Calculated properties

TPSS run on SnPtS2Te2 (space group P2/m, no. 10), +0.75% (001) biaxial strain finished: average DOS within approximately ±0.2 eV of the Fermi level = 0.210 states/eV per atom
PBE+D3(BJ) run on WNbS4 (space group P-6m2, no. 187), -1% (0001) biaxial strain finished: unit-cell parameter a = 3.192 Å, lattice parameter c = 12.01 Å, theoretical density = 6.343 g/cc, average nearest-neighbor distance = 2.428 Å, min. Nb–1NN distance = 2.442 Å, longest Nb–X distance (X = first-shell neighbor) = 2.442 Å
DFT-LDA run on Mn2P (space group P-62m, no. 189), ferromagnetic (remark: doubtful: it relaxed to a cell whose proportions differ from the given one's by over 8%) finished: E_form = -0.55 eV atom⁻¹
r2SCAN meta-GGA run on c-BN finished: theoretical density = 3.505 g/cc, average nearest-neighbor distance = 1.563 Å, unit-cell parameter a = 3.610 Å, average distance from the N site to its 4 nearest neighbors = 1.563 Å [experiment: density = 3.48 g/cm³ (cubic, zincblende, theoretical density), a = 3.62 Å (zincblende, 298 K)]
PBE+D3(BJ) run on GaVS2Se2 (space group Pm, no. 6), [001], [010] shear strain component = +1.2% (remark: doubtful) finished: largest atomic spin magnetic moment = 0.330 μ_B
DFT (PBE) run on In4Ga3P7 (space group R3m, no. 160) finished: V/N = 24.0 Å³ per atom
PET-OMat-S (machine-learned potential) run on Fe2CoMn2 (space group I4mm, no. 107) finished: E_form = 0.05 eV atom⁻¹
PET-OMat-S (machine-learned potential) run on Mn6SSe4Te (space group P3m1, no. 156) finished: E_form = -0.34 eV atom⁻¹
r2SCAN meta-GGA run on LiCdMnF6 (space group C2/c) finished: largest atomic spin magnetic moment = 3.750 μ_B
PET-OMAD-S (machine-learned potential) run on Al5NP2As2 (space group R3m, no. 160) finished: B_0 = 85 GPa
DFT-LDA run on SiGe (space group Ama2, no. 40), +0.8% axial strain in the [100] direction finished: V/N = 20.7 Å³ per atom
GFN1-xTB (tight binding) run on SnSiGe2 (space group P63mc, no. 186), +0.8% (0001) biaxial strain finished: strain energy per atom = 1.127 meV atom⁻¹, mean in-plane stress σ_∥ (positive = tensile) = 0.874 GPa